First-principles data

## monoclinic ZnSiN2 in P21/c, no. 14
PBE+D3(BJ) results
average electron effective mass: 0.32 m_e

## hexagonal GaS in P-6m2, no. 187, freestanding sheet, N = 2 layers
PBE+D3(BJ) results
average electron effective mass: 0.49 m_e

## monoclinic ordered Hf0.5Zr0.5Cl4 in P2, no. 3
PBE+D3(BJ) results
remark: doubtful
average electron effective mass: 6.03 m_e

## cubic ordered AlSb0.75As0.25 in P-43m, no. 215
DFT (LDA) results
average electron effective mass: 0.17 m_e

## orthorhombic HfNF in Pmn21, no. 31
GLLB-SC results
remark: doubtful
average electron effective mass: 0.90 m_e

## orthorhombic ordered SnS0.5Se0.5 in Amm2, no. 38
rev-vdW-DF2 results
average electron effective mass: 0.19 m_e

## cubic B4PN3 in P-43m, no. 215
DFT-PBEsol results
average electron effective mass: 0.35 m_e

## Ga3Al2AsSb4 in Cm
DFT-PBEsol results
average electron effective mass: 0.04 m_e